First-principles data

crystal  case  method  remark  result
non-crystalline In-Zn oxide of metal composition In:Zn = 5:1  In atom (bonded to 5 O and 1 H; to 5 O without the defect; 2.06 Å from the defect) at an O vacancy holding two H (charge 0; as two H on metals; the missing O was bonded to 3 In; nearest metals In at 2.0 Å, In at 2.1 Å, In at 2.3 Å, In at 2.8 Å and In at 3.3 Å)  r2SCAN  such values missed their lab check, which had only other elements; a learned potential made the glass  nuclear quadrupole interaction constant C_Q(¹¹⁵In) 66 MHz; asymmetry parameter of the nuclear quadrupole interaction 0.22
low-density amorphous structure of InGaZnO4 at 5.53 grams per cubic centimetre  In atom (bonded to 5 O; 3.94 Å from the defect) at an O vacancy holding one H (charge +1; as H on metal; the missing O was bonded to 1 Ga and 2 Zn; nearest metals Ga at 1.7 Å, Zn at 1.8 Å, Zn at 2.4 Å, Zn at 3.3 Å and Zn at 3.4 Å)  r2SCAN  such values missed their lab check, which had only other elements; a learned potential made the glass  nuclear quadrupole interaction constant C_Q(¹¹⁵In) 115 MHz; asymmetry parameter of the nuclear quadrupole interaction 0.89
amorphous oxide with a metal composition of In:Ga:Zn = 10:1:1  In atom (bonded to 5 O; 2.91 Å from the defect) at interstitial H (charge +1; as a hydroxyl; nearest metals Zn at 2.2 Å, In at 2.5 Å, In at 2.6 Å, In at 2.7 Å and In at 2.9 Å)  LAK on r2SCAN geometries  such values missed their lab check, which had only other elements; a learned potential made the glass  nuclear quadrupole interaction constant C_Q(¹¹⁵In) 198 MHz
amorphous oxide with a metal composition of In:Ga:Zn = 2:1:2  In atom (bonded to 6 O; 2.78 Å from the defect) at an O vacancy holding one H (charge -1; as H on metal; the missing O was bonded to 3 In and 1 Ga; nearest metals Ga at 1.6 Å, In at 2.2 Å, In at 2.4 Å, In at 2.5 Å and Ga at 3.4 Å)  LAK on r2SCAN geometries  such values missed their lab check, which had only other elements; a learned potential made the glass; it may ionize in a larger cell; metals trap two of the electrons, and in HSE06 such forms are almost never as stable as charge +1; includes a lasting rearrangement of the glass  nuclear quadrupole interaction constant C_Q(¹¹⁵In) -207 MHz
non-crystalline In-Zn oxide of metal composition In:Zn = 1:3  In atom (bonded to 5 O; 3.32 Å from the defect) at interstitial H (charge +1; as a hydroxyl; nearest metals Zn at 2.5 Å, Zn at 2.5 Å, Zn at 2.6 Å, Zn at 2.6 Å and Zn at 2.6 Å)  LAK on r2SCAN geometries  such values missed their lab check, which had only other elements; a learned potential made the glass; includes a lasting rearrangement of the glass  nuclear quadrupole interaction constant C_Q(¹¹⁵In) 76 MHz
In2O3 in the amorphous phase  In atom (bonded to 5 O; 3.95 Å from the defect) at an O vacancy holding one H (charge +1; as H on metal; the missing O was bonded to 4 In; nearest metals In at 2.0 Å, In at 2.5 Å, In at 2.6 Å, In at 3.0 Å and In at 3.7 Å)  r2SCAN  such values missed their lab check, which had only other elements; a learned potential made the glass  nuclear quadrupole interaction constant C_Q(¹¹⁵In) -286 MHz; asymmetry parameter of the nuclear quadrupole interaction 0.47
amorphous oxide with a metal composition of In:Ga:Zn = 4:2:3  In atom (bonded to 6 O at 2.12 to 2.38 Å), defect-free, melt-quenched sample 2  LAK on r2SCAN geometries  such values missed their lab check, which had only other elements; a learned potential made the glass; the sign means little, as η is near 1  nuclear quadrupole interaction constant C_Q(¹¹⁵In) 179 MHz
amorphous oxide with a metal composition of In:Ga:Zn = 4:1:1  In atom (bonded to 6 O; 3.78 Å from the defect) (the higher in coupling of 2 such) at an O vacancy holding two H (charge +2; as one H on metal and a hydroxyl; the missing O was bonded to 2 In, 1 Ga and 1 Zn; nearest metals In at 1.6 Å, Ga at 2.4 Å, In at 2.5 Å, Zn at 2.8 Å and In at 3.7 Å)  r2SCAN  such values missed their lab check, which had only other elements; a learned potential made the glass  nuclear quadrupole interaction constant C_Q(¹¹⁵In) 352 MHz; asymmetry parameter of the nuclear quadrupole interaction 0.74
amorphous oxide with a metal composition of In:Ga:Zn = 3:1:2  In atom (bonded to 7 O; 3.87 Å from the defect) at an O vacancy (charge +2; the missing O was bonded to 2 In and 2 Zn; nearest metals Zn at 1.9 Å, In at 2.2 Å, In at 2.3 Å, Zn at 2.5 Å and In at 3.6 Å)  HSE06 on r2SCAN geometries  such values missed their lab check, which had only other elements; a learned potential made the glass  nuclear quadrupole interaction constant C_Q(¹¹⁵In) -273 MHz
amorphous oxide with a metal composition of In:Ga:Zn = 5:1:6  In atom (bonded to 6 O; 3.32 Å from the defect) at interstitial H (charge -1; as H on metal; nearest metals In at 1.8 Å, Zn at 2.2 Å, Zn at 2.5 Å, Zn at 3.2 Å and In at 3.3 Å)  LAK on r2SCAN geometries  such values missed their lab check, which had only other elements; a learned potential made the glass; usually not the lowest form at this charge  nuclear quadrupole interaction constant C_Q(¹¹⁵In) 164 MHz
non-crystalline In-Ga oxide of metal composition In:Ga = 2:1  In atom (bonded to 4 O; 2.48 Å from the defect) at an O vacancy holding two H (charge +2; as one H on metal and a hydroxyl; the missing O was bonded to 3 In and 1 Ga; nearest metals In at 2.1 Å, Ga at 2.1 Å, In at 2.4 Å, In at 2.6 Å and In at 3.3 Å)  LAK on r2SCAN geometries  such values missed their lab check, which had only other elements; a learned potential made the glass  nuclear quadrupole interaction constant C_Q(¹¹⁵In) -209 MHz
amorphous oxide with a metal composition of In:Ga:Zn = 5:1:3  In atom (neighbours O at 2.03, 2.12, 2.25, 2.26 and 2.59 Å; H at 1.96 Å; nearest metal Ga at 2.95 Å; 1.96 Å from the defect) at an O vacancy holding two H (charge +2; as one H on metal and a hydroxyl; the missing O was bonded to 2 In and 1 Zn; nearest metals In at 2.0 Å, In at 2.1 Å, Zn at 2.3 Å, In at 3.2 Å and Zn at 3.3 Å)  r2SCAN  such values missed their lab check, which had only other elements; a learned potential made the glass  nuclear quadrupole interaction constant C_Q(¹¹⁵In) -288 MHz; asymmetry parameter of the nuclear quadrupole interaction 0.54
amorphous In-Ga-Zn oxide (In:Ga:Zn = 2:1:3)  In atom (bonded to 5 O; to 6 O without the defect; 2.52 Å from the defect) at interstitial H (charge -1; as H on metal; nearest metals In at 1.8 Å, In at 2.5 Å, In at 2.9 Å, In at 3.2 Å and Zn at 3.3 Å)  LAK on r2SCAN geometries  such values missed their lab check, which had only other elements; a learned potential made the glass; usually not the lowest form at this charge  nuclear quadrupole interaction constant C_Q(¹¹⁵In) -245 MHz
amorphous In-Ga oxide (In:Ga = 3:1)  In atom (bonded to 4 O at 2.01 to 2.18 Å), defect-free, quenched sample 2  r2SCAN  such values missed their lab check, which had only other elements; a learned potential made the glass  nuclear quadrupole interaction constant C_Q(¹¹⁵In) -324 MHz; asymmetry parameter of the nuclear quadrupole interaction 0.30
non-crystalline In-Zn oxide of metal composition In:Zn = 1:1  In atom (bonded to 6 O; 3.43 Å from the defect) at an O vacancy (charge 0; the missing O was bonded to 2 In and 2 Zn; nearest metals Zn at 1.6 Å, In at 2.0 Å, Zn at 2.1 Å, In at 2.3 Å and Zn at 3.4 Å)  r2SCAN  such values missed their lab check, which had only other elements; a learned potential made the glass; it may ionize in a larger cell  nuclear quadrupole interaction constant C_Q(¹¹⁵In) 192 MHz; asymmetry parameter of the nuclear quadrupole interaction 0.68
amorphous oxide with a metal composition of In:Ga:Zn = 2:2:1  In atom (bonded to 6 O at 2.12 to 2.27 Å), defect-free, melt-quenched sample 1  HSE06 on r2SCAN geometries  such values missed their lab check, which had only other elements; a learned potential made the glass  nuclear quadrupole interaction constant C_Q(¹¹⁵In) 175 MHz
amorphous oxide with a metal composition of In:Ga:Zn = 2:1:1  In atom (bonded to 6 O at 2.14 to 2.40 Å), defect-free, melt-quenched sample 1  r2SCAN with semicore states  such values missed their lab check, which had only other elements; a learned potential made the glass  nuclear quadrupole interaction constant C_Q(¹¹⁵In) -210 MHz
non-crystalline In-Zn oxide of metal composition In:Zn = 2:1  In atom (bonded to 5 O at 2.01 to 2.27 Å), defect-free, melt-quenched sample 1  r2SCAN with semicore states  such values missed their lab check, which had only other elements; a learned potential made the glass  nuclear quadrupole interaction constant C_Q(¹¹⁵In) -280 MHz
amorphous oxide with a metal composition of In:Ga:Zn = 3:1:1  In atom (bonded to 6 O; 3.65 Å from the defect) at an O vacancy (charge 0; the missing O was bonded to 2 In, 1 Ga and 1 Zn; nearest metals In at 1.4 Å, Ga at 1.7 Å, Zn at 2.5 Å, In at 2.5 Å and In at 3.7 Å)  r2SCAN  such values missed their lab check, which had only other elements; a learned potential made the glass  nuclear quadrupole interaction constant C_Q(¹¹⁵In) 103 MHz; asymmetry parameter of the nuclear quadrupole interaction 0.64
amorphous In-Ga-Zn oxide (In:Ga:Zn = 1:1:2)  In atom (bonded to 5 O at 2.09 to 2.19 Å), defect-free, quenched sample 5  r2SCAN  such values missed their lab check, which had only other elements; a learned potential made the glass  nuclear quadrupole interaction constant C_Q(¹¹⁵In) 213 MHz; asymmetry parameter of the nuclear quadrupole interaction 0.70